Calculated properties

- baddeleyite-type HfO2, F_O–S_O center: HSE06 (remark: a level of F_O–S_O may be missing) metastable E(4+/3+) - E_VBM 0.54 eV, metastable E_CBM - E(4+/3+) 5.15 eV, metastable E(3+/2+) - E_VBM 2.29 eV, metastable E_CBM - E(3+/2+) 3.39 eV, metastable E(2+/+) - E_VBM 1.35 eV, metastable E_CBM - E(2+/+) 4.34 eV
- Al4SnSe7 (Pc), Se on Sn's site, in the growth that favours it most: r2SCAN+rVV10 with HSE06 band edges charge-state -4 formation energy (E_F at the VB maximum) 9.77 eV